Computed values

| Formula | Symmetry | System | Method | Remark | Result |
|---|---|---|---|---|---|
| MnP-type PtSi | - | (001) surface, slab thickness = 6.0 Å | LDA | - | density of states within about 0.2 eV of the Fermi level 0.547 states/eV per atom |
| Mo2W | #164 | Nb_{W}, 25% niobium-substituted, +1.2% equibiaxial strain in (0001) ∥ cubic {111} | WC | - | density of states within about 0.4 eV of the Fermi level 0.569 states/eV per atom |
| AlGa2O6Ti | #146 | - | PBE | doubtful | density of states within about 0.4 eV of the Fermi level 0.331 states/eV per atom; spin polarisation near the Fermi level 95.38 % |
| TaMoN | P4/nmm | neutral N vacancy, 24-atom cell, from the pure elements | PET-OMat-S (machine-learned potential) | - | defect formation energy 2.7 eV |
| N2ScY | #123 | - | PBE | - | volume 13 Å³ per atom |
| AgLi | #166 | (10-10) surface, slab thickness = 6.8 Å | PBEsol | - | work function 3.4 eV |
| AlGaHfMoO8 | #8 | - | PBEsol | doubtful | hole mass (harmonic mean over directions) 6.130 m_e |
| AlO3Sc | #12 | (001) surface, slab thickness = 19.2 Å | RPBE | doubtful: it includes the strain energy of another functional's geometry | surface energy 0.9 J/m² |